First-principles data

formula; case; method; remark; result
α-Ge; Bi-S pair (Bi_{Ge}–S_{Ge}), at the measured lattice, charge +1, atom: Bi with 3 Ge at 2.69 Å and 1 S at 3.22 Å, part of the defect; HSE06 ΔSCF on r2SCAN geometries; "such values missed their lab check, which had only other elements; one k-point can split like atoms by about 0.3 eV; the frozen core may make Bi's shifts too large"; ΔEB(Bi 4f) relative to Bi_Ge (q = +1) -0.61 eV
zircon-type HfSiO4; Bi atom occupying a Hf lattice site (Bi_{Hf}), charge +1, atom: Bi with 8 O at 2.14 to 2.28 Å, part of the defect; HSE06 ΔSCF on r2SCAN geometries; "such values missed their lab check, which had only other elements; the frozen core may make Bi's shifts too large"; ΔEB(Bi 4f) relative to Bi_Hf (q = -1) 2.45 eV